DFT results

RPBE//r2SCAN+rVV10 run on hydroxylated α-Al2O3(1-102) with 4.1 terminal and 4.1 bridging OH per nm², etch step *Al + *OH + HF(g) + HF(g) → *Al-F + HF(g) + H2O(g) (HF turning OH into H2O, with a second HF as the proton's relay), lateral cell size: 1.22 nm² (remark: not checked against measurements; a higher saddle may lie on the way; a lower path may exist; the saddle covers only a later part of the step) finished: E_act (measured from the beginning of the reaction pathway) = 0.48 eV, ΔE_TS vs. isolated reactants = -1.18 eV, maximum energy increase from any state to any later state along the reaction path, counting desorption = 1.46 eV